Crystal & Theory & Remark & Result \\
\hline
Fddd TiSi2(111) on I41/a HfGeO4(103) & r2SCAN+rVV10 & - & shortest interatomic distance across the interface 1.71 Å; interface dipole 0.07 eV \\
film of fcc aluminum(111) on trigonal silica(011̄1) & r2SCAN+rVV10 & this method failed a lab check: work of separation & work of separation per unit area 1.04 J/m² \\
orthorhombic Ag₃Sn(100)/hexagonal aluminum nitride (101̄0) & r2SCAN+rVV10 with HSE06 band edges & this method failed a lab check: a barrier's change between two metals on one substrate & Schottky barrier to the conduction band 2.99 eV; Schottky barrier to the valence band 2.65 eV \\
film of tetragonal Hf₃Ge₂(110) on monoclinic AlGa₃N₄(010) [wurtzite (11-20)] & r2SCAN+rVV10 & - & shortest interatomic distance across the interface 1.92 Å; interface dipole 0.05 eV \\
rhombohedral chromium(III) chloride (0001)/orthorhombic OsAs₂(010) interface & r2SCAN+rVV10 with HSE06 band edges & - & Ev(CrCl₃) - Ev(OsAs₂) -2.28 eV; Ec(CrCl₃) - Ec(OsAs₂) 0.38 eV \\
largely disordered Cd3Pb on amorphous ZrO2 & r²SCAN & a learned potential made the glass; this method failed its lab check & effective work function 3.793 eV \\
film of 1T-PtTe₂(0001) on hexagonal tungsten carbide (101̄0) & r2SCAN+rVV10 & - & work of separation per unit area 1.03 J/m²; shortest interatomic distance across the interface 2.20 Å; ΔΦ (PtTe₂ relative to WC) -0.97 eV \\
gold(111) in contact with TiO2-terminated strontium titanate (001) & r2SCAN+rVV10 & this method failed a lab check: a work of adhesion's change between two substrates & interface separation energy 0.88 J/m²; W_adh (upper limit 2 × metal surface energy) 0.88 J/m²; contact angle 107 deg \\
film of monoclinic Bi₂Se₃O₁₀(110) on rhombohedral SnSb₂Te₄(0001) & r2SCAN+rVV10 & - & work of separation per unit area 0.18 J/m²; shortest interatomic distance across the interface 3.11 Å; interface dipole 0.20 eV \\
P21 HfZrO4(10-2) on Fm-3m CoSi2(110) & r2SCAN+rVV10 & an idealized interface; this method failed its lab check & inverse interface capacitance (electronic and ionic response) 0.7 m²/F; additional equivalent oxide thickness (EOT) including ionic relaxation 0.3 Å \\
amorphous Sr0.6Si0.4O1.02N0.25 on GaN & r2SCAN with hybrid band edges & a learned potential made the glass & valence-band offset ΔEv (barrier for holes) -0.121 eV \\
amorphous Y0.7Hf0.3O1.2N0.3 on GaN & r²SCAN & a learned potential made the glass & mass density of the insulator 6.178 g cm⁻³; optical permittivity of the dielectric 4.308 \\
P4/nmm LaCuOS(102) on F-43m AlAs(110) & r2SCAN+rVV10 & - & work of separation per unit area 1.17 J/m²; shortest interatomic distance across the interface 1.80 Å; interface dipole -1.29 eV \\
GaSi on a-HfSiO₄ & r2SCAN with HSE06 band edges & a learned potential made the glass; doubtful & Schottky barrier to the valence band 4.599 eV \\
film of CsCl-type TmTl(111) on monoclinic Ag₂SiS₃(101̄) & r2SCAN+rVV10 & - & shortest interatomic distance across the interface 2.62 Å; interface dipole -1.08 eV \\
crystalline Mo₃TiC₄ on a-ZrO₂ & r²SCAN & a learned potential made the glass; this method failed its lab check & effective work function 4.288 eV \\
indium phosphide (110)/hafnium digermanide interface & r2SCAN with HSE06 band edges & this method failed a lab check: a barrier's change between two contacts on one III–V crystal; this method failed a lab check: a barrier's change between two nitrides or other such compounds on Si or Ge & Schottky barrier to the conduction band 0.11 eV; Schottky barrier to the valence band 1.22 eV \\
monoclinic tantalum oxynitride (100)/cubic strontium oxide (100) interface & r2SCAN+rVV10 with HSE06 band edges & - & Ev(TaON) - Ev(SrO) 0.72 eV; Ec(TaON) - Ec(SrO) -0.98 eV \\
Ta₃Tc on a-Al₂O₃ & r²SCAN & a learned potential made the glass; this method failed a lab check: effective work function on HfO₂ & effective work function 3.806 eV \\
film of hexagonal ruthenium(0001) on tetragonal HgCdTe₂(100) [zincblende (110)] & r2SCAN+rVV10 & this method failed a lab check: work of separation & work of separation per unit area 1.86 J/m² \\
R-3m PdCoO2(0001) on P42/m La2Pd2O5(110) & r2SCAN+rVV10 with HSE06 band edges & this method failed a lab check: a barrier's change between two metals on one substrate & Schottky barrier to the conduction band 1.04 eV; Schottky barrier to the valence band 1.82 eV \\
rhodium(111) in contact with indium tantalate (010) & r2SCAN+rVV10 with HSE06 band edges & - & Schottky barrier to the conduction band 2.05 eV \\
cadmium(0001) in contact with Al-terminated Ta₂AlC(0001) & r2SCAN+rVV10 & - & interface separation energy 1.80 J/m²; W_adh (upper limit 2 × metal surface energy) 0.92 J/m²; contact angle 0 deg; interfacial separation 2.50 Å \\
film of hexagonal tungsten carbide (101̄0) on cubic lead selenide (100) & r2SCAN+rVV10 & this method failed a lab check: work of separation & work of separation per unit area 1.06 J/m² \\